DFT results

With r²SCAN molecular dynamics, we obtain for one impact of a neutral 25 eV Ar atom on aminated monoclinic HfO2(001), with 3.8 bridging NH2 and 3.8 bridging OH per nm², after adding 3.8 HF per nm² (normal incidence, impact parameters 0.12 Å to F (0.3 Å above the surface) and 1.94 Å to Hf (0.8 Å below), slab at 0 K, depth measured from the topmost host atom, positive inward) (remark: the total energy wasn't well conserved; one trajectory, not a mean) a projectile kinetic energy at 1.2 fs of 25.03 eV, a projectile kinetic energy at 7.1 fs of 25.01 eV, a projectile kinetic energy at 13 fs of 24.39 eV, a projectile kinetic energy at 19 fs of 19.25 eV, a projectile kinetic energy at 22.7 fs of 11.51 eV and a projectile kinetic energy at 29.2 fs of 3.15 eV.